Crystal; Space group; Theory; Result
monoclinic Y₃Fe₄CmO₁₂; Pm, monoclinic; r2SCAN+U; volume 11.4 Å³/atom
hexagonal Gd(OH)₃; P6₃/m, hexagonal; r²SCAN; bulk modulus 79 GPa
Fe2Co3Ge; P-3m1; r²SCAN; "states at the Fermi level per eV per atom of its element (Fe 3d) 0.19; states at the Fermi level per eV per atom of its element (Co 3d) 0.12; states at the Fermi level per eV per atom of its element (Ge 4s) 0.037; states at the Fermi level per eV per atom of its element (Ge 4p) 0.21"
rhombohedral Co₃NiAlGe₃; R3, rhombohedral; r²SCAN; "shear modulus 93.5 GPa; Young's modulus 240 GPa; Poisson ratio 0.28; density 8.33 g/cm³; hydrostatic bulk modulus 184 GPa; universal anisotropy index 0.04"